## a-InGaZnO$_{4}$ (low density, 4.75 g/cc), O atom (bonded to 1 Ga and 2 Zn; 3.70 Å from the defect) at an O vacancy (charge 0; the missing O was bonded to 1 In and 2 Ga; nearest metals Ga at 1.5 Å, In at 1.9 Å, Ga at 2.7 Å, Zn at 3.2 Å and Zn at 3.3 Å)
r2SCAN results
remark: not checked against measurements; a learned potential made the glass; with the core hole its sign may differ
initial-state O 1s core-level binding energy shift relative to the O average in the defect-free film: 0.51 eV
change in the atom's initial-state O 1s binding energy on introducing the defect: -0.07 eV